r2SCAN+rVV10 gives the band of the Mo-O stretch of OH bonded to Mo (mixed with the motion of the slab's own bonds; one mode per cell) at the reacting site after the step O-MoCl3(OH)* + H2O → O-MoCl2(OH)2* + HCl (earlier: MoCl5 binds at O-H and loses Cl as HCl, then H2O replaces the grafted group's Cl with OH, releasing HCl) on OH-terminated α-cristobalite SiO2(101) with 4.9 single Si-OH groups per nm² (1.6 nm² cell) (remark: not checked against measurements; the product may have lower forms; less sure, as it couples to atoms that were held) an IIR per cell (E ⊥ surface) of 3.5 km/mol. r2SCAN+rVV10 gives the band of the Ge-B stretch of BH2 bonded to two Ge (mixed with the skeletal bend at GeH bonded to B, Ge and two Si; the higher in wavenumber of 2 such; one mode per cell) at the reacting site after the step BH3(g) + H* → BH2* + H2(g) (at a surface Ge atom next to Ge) on H/Si(001)-(2×1) (2.4 nm² cell) (remark: not checked against measurements; the product may have lower forms) an IIR per cell (E ⊥ surface) of 0.3 km/mol. r2SCAN+rVV10 predicts that the band of the S-C stretch of CH2 bonded to C and S (one mode per cell) at the reacting site after the step EtSH → SEt* + H* (EtSH dissociates at a bond to H) on bare Ru(0001) (1.0 nm² cell) (remark: not checked against measurements; the product may have lower forms) has an IIR per cell (E ⊥ surface) of 0.8 km/mol.